Q: What does r²SCAN+U give for triclinic O11 Si4 V2 (P-1, no. 2) (for T = 600 K)?
A: The frequency below which phonons contribute 50% of κL is 66 cm-1 and the frequency below which phonons contribute 90% of κL is 400 cm-1.

Q: What does r2SCAN give for monoclinic B2 K1 O6 Sb1 (Cc, no. 9)?
A: The upper limit of the energy barrier to polarisation reversal is 551 meV atom⁻¹, the upper bound on the theoretical polarization switching field is 281 MV/cm and the total-energy difference E(nonpolar reference) − E(polar) is 453 meV atom⁻¹.

Q: What does r2SCAN give for tetragonal As1 O1 Y1 Zn1 (P4/nmm, no. 129)?
A: The u_rms of O along c at 298 K is 0.093 angstrom and the square root of the mean-square displacement (MSD) of O along an axis normal to c at 298 K is 0.075 angstrom.

Q: What does r2SCAN give for tetragonal BaWO4 (barium tungsten oxide) (I41/amd, no. 141)?
A: The one-dimensional r.m.s. amplitude of vibration of barium atoms at 0 K is 0.038 angstrom, the one-dimensional r.m.s. amplitude of vibration of tungsten atoms at 0 K is 0.035 angstrom and the one-dimensional r.m.s. amplitude of vibration of oxygen atoms at 0 K is 0.070 angstrom.